Simulation summary

Q: What does r²SCAN+rVV10 shifted to the HSE06 gap give for SrGeSe2 in Pmc21?
A: The refractive index at 589 nm (along a) is 3.82, the refractive index at 589 nm (along b) is 3.06 and the refractive index at 589 nm (along c) is 3.06.

Q: What does r²SCAN+rVV10 shifted to the HSE06 gap give for LuK₃As₂ in Ibam, orthorhombic?
A: The refractive index at 589 nm (along a) is 2.62, the refractive index at 589 nm (along b) is 2.68 and the refractive index at 589 nm (along c) is 2.82.

Q: What does r²SCAN+rVV10 shifted to the HSE06 gap give for (benzene)tricarbonylchromium in P2₁/m, monoclinic?
A: The refractive index at 589 nm (along b) is 1.94, the refractive index at 589 nm (at 27° from a) is 1.96 and the refractive index at 589 nm (at 17° from c) is 2.09.

Task: estimate the r²SCAN+U+rVV10 shifted to the HSE06 gap result for VMg₂I₆ in P-31m, trigonal.
Answer: refractive index at 589 nm (across c) 2.13 and refractive index at 589 nm (along c) 2.07

Task: estimate the r²SCAN+U shifted to the HSE06 gap result for WU₃Cs₂O₁₂ in C2/m, monoclinic.
Answer: refractive index at 589 nm (at 10° from c) 2.04, refractive index at 589 nm (nearly perpendicular to the bc plane) 2.05 and refractive index at 589 nm (along b) 2.06

Task: estimate the r²SCAN+rVV10 shifted to the HSE06 gap result for AcBa₂NaSe₄ in P2/m, monoclinic.
Answer: refractive index at 589 nm (at 41° from a) 2.36, refractive index at 589 nm (along b) 2.38 and refractive index at 589 nm (at 22° from c) 2.42

Task: estimate the r²SCAN+rVV10 shifted to the HSE06 gap result for FrSbO₃ in R-3, rhombohedral.
Answer: refractive index at 589 nm (across c) 1.77 and refractive index at 589 nm (along c) 1.78

Task: estimate the r²SCAN shifted to the HSE06 gap result for Ga4O3(BO3)2 in C2/m.
Answer: refractive index at 589 nm (at 14° from a) 1.66, refractive index at 589 nm (at 58° from c) 1.68 and refractive index at 589 nm (along b) 1.72

Task: estimate the r²SCAN shifted to the HSE06 gap result for MoMg₃N₄ in Pmn2₁, orthorhombic.
Answer: refractive index at 589 nm (along a) 2.37, refractive index at 589 nm (along b) 2.36 and refractive index at 589 nm (along c) 2.39

Task: estimate the r²SCAN+rVV10 shifted to the HSE06 gap result for C₈H₁₄N₄OS in P-1, triclinic.
Answer: refractive index at 589 nm (at 28° from b) 1.56, refractive index at 589 nm (at 28° from a) 1.78 and refractive index at 589 nm (at 43° from c) 1.96

Q: What does r²SCAN+rVV10 shifted to the HSE06 gap give for Zn₂LaCsBr₈ in R-3, rhombohedral?
A: The refractive index at 589 nm (across c) is 1.88 and the refractive index at 589 nm (along c) is 1.90.

Q: What does r²SCAN shifted to the HSE06 gap give for W₂Ta₂O₁₁ in C2, monoclinic?
A: The refractive index at 589 nm (nearly perpendicular to the ab plane) is 1.95, the refractive index at 589 nm (along b) is 1.96 and the refractive index at 589 nm (at 8° from a) is 2.01.

Task: estimate the r²SCAN shifted to the HSE06 gap+SOC result for Zn₃AsAt₃ in Pm, monoclinic.
Answer: refractive index at 589 nm (at 39° from c) 2.87, refractive index at 589 nm (along b) 2.88 and refractive index at 589 nm (at 39° from a) 2.91

Task: estimate the r²SCAN+U shifted to the HSE06 gap result for FeBiO₄ in Cmmm, orthorhombic.
Answer: refractive index at 589 nm (along a) 3.23, refractive index at 589 nm (along b) 2.87 and refractive index at 589 nm (along c) 2.75

Task: estimate the r²SCAN shifted to the HSE06 gap result for WMg₂CaN₄ in Pmn2₁, orthorhombic.
Answer: refractive index at 589 nm (along a) 2.28, refractive index at 589 nm (along b) 2.28 and refractive index at 589 nm (along c) 2.29

Q: What does r²SCAN+rVV10 shifted to the HSE06 gap give for Dy₂CeRb₃S₆ in C2/m, monoclinic?
A: The refractive index at 589 nm (perpendicular to the ab plane) is 1.99, the refractive index at 589 nm (at 33° from a) is 2.08 and the refractive index at 589 nm (at 33° from b) is 2.08.

Task: estimate the r²SCAN+rVV10 shifted to the HSE06 gap result for AgB₂PO₆ in C2/c, monoclinic.
Answer: refractive index at 589 nm (at 35° from a) 1.70, refractive index at 589 nm (along b) 1.71 and refractive index at 589 nm (at 14° from c) 1.75

Q: What does r²SCAN shifted to the HSE06 gap give for Tl3LaO6 in P21/m?
A: The refractive index at 589 nm (at 14° from a) is 2.59, the refractive index at 589 nm (at 33° from c) is 2.76 and the refractive index at 589 nm (along b) is 2.76.

Q: What does r²SCAN+rVV10 shifted to the HSE06 gap give for C₁₉H₁₆N₂O₄ in P1, triclinic?
A: The refractive index at 589 nm (nearly perpendicular to the bc plane) is 1.59, the refractive index at 589 nm (at 10° from b) is 1.89 and the refractive index at 589 nm (at 30° from c) is 2.37.

Task: estimate the r²SCAN+rVV10 shifted to the HSE06 gap result for Al₂CaTe₄ in Cccm, orthorhombic.
Answer: refractive index at 589 nm (along a) 3.11, refractive index at 589 nm (along b) 2.85 and refractive index at 589 nm (along c) 2.85

Task: estimate the r²SCAN+rVV10 shifted to the HSE06 gap result for C₁₃H₁₀BrN₃O₂ in P-1, triclinic.
Answer: refractive index at 589 nm (at 29° from a) 1.55, refractive index at 589 nm (at 38° from b) 1.96 and refractive index at 589 nm (at 52° from b) 2.29

Task: estimate the r²SCAN+rVV10 shifted to the HSE06 gap result for Cs2PtI4 in I4/mmm.
Answer: refractive index at 589 nm (across c) 2.07 and refractive index at 589 nm (along c) 1.77

Task: estimate the r²SCAN+rVV10 shifted to the HSE06 gap result for CaSnSeS in Pmm2.
Answer: refractive index at 589 nm (along a) 3.49, refractive index at 589 nm (along b) 4.13 and refractive index at 589 nm (along c) 3.34

Q: What does r²SCAN shifted to the HSE06 gap give for inverse spinel magnesium orthostannate in Imma, orthorhombic?
A: The refractive index at 589 nm (along a) is 1.76, the refractive index at 589 nm (along b) is 1.80 and the refractive index at 589 nm (along c) is 1.81.